Simulation summary

With r2SCAN, we obtain for L21 GaNi<sub>2</sub>V a bulk modulus of 206 GPa. Calculations on triclinic copper nickel tantalum oxide (CuNi<sub>7</sub>Ta<sub>16</sub>O<sub>48</sub>) in P-1 with r2SCAN+U yield a bulk modulus of 209 GPa.